DFT results

Y3Pd2Si3 (Cmcm, No. 63), Bi at infinite dilution by DFT (r2SCAN) (remark: it replaces Si) => heat of solution at saturation 0.81 eV, change of volume 12.4 Å³ per solute atom
cubic perovskite SrNbO3(110) (Pm-3m, No. 221), SrNbO-terminated, with 2 O beneath and, on the other side, terminated by 2 O, with SrNbO beneath by DFT (r2SCAN) => mean surface energy 1.73 J/m², mean tensile surface stress averaged over directions 1.4 N/m
LaYV2O8(101) (I-4m2, No. 119), La-terminated, with 2 O beneath, from the bulk band edges by hybrid DFT (HSE06) => electron affinity 1.40 eV
Sr0.65Ba0.35MoO4 (I4_1/a, No. 88), randomly substituted solid solution by DFT (r2SCAN) => formation energy -2.76 eV/atom
RhAu2Zn3(100) (P4/mmm, No. 123), RhAu2-terminated, with 3 Zn beneath by DFT (r2SCAN) => work function 4.68 eV
Te2SO7(110) (Pmn2_1, No. 31), O-terminated, with 2 O beneath, from the bulk band edges by hybrid DFT (HSE06) => electron affinity 4.12 eV
BiAlS3(001) (P2_1/c, No. 14), Bi-terminated, with S and S beneath by r²SCAN+rVV10 => tensile surface stress averaged over directions 0.2 N/m
4H-ZnS (P63mc), (11-20) surface, ending in ZnS over ZnS by DFT (r2SCAN) => surface energy 0.52 J/m2